Tl$_6$SeI$_4$ in P4/mnc, No. 128 by r²SCAN+rVV10 and r²SCAN => electron–LO-phonon coupling constant α$_e$ 1.47, electron-polaron binding energy E$_b$ 20 meV, polaron mass for electrons 0.31 m_e, Frohlich coupling strength for holes 1.76, binding energy of the hole polaron 24 meV, hole-polaron mass m$_{pol}$ 0.47 m_e
AgFeCr4Se8 in F-43m by DFT (r2SCAN) (remark: without LO-TO splitting) => maximum zone-center phonon frequency (no LO-TO splitting) 283 cm⁻¹